Calculations on ZnGaSbTe [R3m] with r²SCAN+rVV10 yield a mass fraction released as Te in the first step of 33.2 %.
With HSEsol, we obtain for BeMg3Po4 [I-42m] a computed direct band gap of 1.81 eV, a D_calc of 5.78 g/cc and an E_hull (compound itself excluded from the hull) of 25 meV/atom.
With r²SCAN+U, we obtain for Fe3KO6 [Cmcm] a net magnetization of 0.00 Bohr magnetons per atom.
Calculations on Ir2O3 [Pbcn] with r2SCAN meta-GGA yield a net magnetization of 0.00 Bohr magnetons per atom.